We ran PET-OMAD-S (machine-learned potential) on a neutral Ga vacancy (13-fold site) in BaRhPt2Ga4 in R-3m (32-atom cell, from the pure elements) and found that its defect formation enthalpy ΔH_f is 1.42 eV. We ran DFT (PBEsol) on neutral Va_In (site 2 of 2) in rhombohedral ordered In0.5Ga0.5As in R3 (32-atom cell, from the pure elements) and found that its defect formation enthalpy ΔH_f is 1.74 eV. We ran DFT (LDA) on neutral Va_Te in monoclinic Cd2HgSe2Te in Cm (36-atom cell, from the pure elements) (remark: doubtful: it includes the strain energy of another functional's geometry) and found that its defect formation enthalpy ΔH_f is 2.32 eV. We ran r2SCAN-L on neutral Li_i in orthorhombic La2GeS5 in Pbam (32-atom cell, from the pure elements) (remark: doubtful: it includes the strain energy of another functional's geometry) and found that its defect formation enthalpy ΔH_f is -1.72 eV. We ran hybrid DFT (HSE06) on neutral Ti_i in hexagonal ScTi3 in P63/mmc (24-atom cell, Ti-rich) (remark: doubtful: it includes the strain energy of another functional's geometry) and found that its defect formation enthalpy ΔH_f is 2.74 eV. We ran DFT (LDA) on neutral Ag_Sr in monoclinic SrYAgSe3 in P21/m (24-atom cell, from the pure elements) (remark: doubtful: it includes the strain energy of another functional's geometry) and found that its defect formation enthalpy ΔH_f is 5.31 eV. When neutral Ni_Fe in tetragonal FePdNi in I4mm (27-atom cell, from the pure elements) is calculated with PET-OMat-S (machine-learned potential), the defect formation enthalpy ΔH_f is 0.00 eV. When a neutral Ge-on-Al antisite in La3RhAl3Ge2 in P31m (27-atom cell, from the pure elements) is calculated with DFT (r2SCAN), the defect formation enthalpy ΔH_f is 0.22 eV. When a neutral C interstitial in Ba8Sr6Ir in R-3 (30-atom cell, from the pure elements) is calculated with DFT (PBEsol), the defect formation enthalpy ΔH_f is 1.21 eV. We ran hybrid DFT (HSE06) on neutral Te_In in rhombohedral CuInTe2 in R3m (28-atom cell, from the pure elements) (remark: doubtful: it includes the strain energy of another functional's geometry) and found that its defect formation enthalpy ΔH_f is 2.31 eV. When a neutral As vacancy (site 1 of 3) in Ga8As3Sb5 in P1 (32-atom cell, from the pure elements) is calculated with MS-B86bl (remark: doubtful: it includes the strain energy of another functional's geometry), the defect formation enthalpy ΔH_f is 2.62 eV. We ran PET-OMat-S (machine-learned potential) on neutral C_i in hexagonal YScB4 in P6/mmm (24-atom cell, from the pure elements) and found that its defect formation enthalpy ΔH_f is 2.25 eV.